Calculations on the (10$\bar{1}$1) surface plane of Ba$_3$In$_2$Al$_3$ (space group P6$_3$/mmc, #194) (Ba-terminated, with In beneath) with r2SCAN meta-GGA yield a work function of 2.73 eV. With r2SCAN meta-GGA, we obtain for the (0001) surface of Ca9Ge3N2 (space group P-3m1) (ending in Ge over 3 Ca) a work function of 3.58 eV.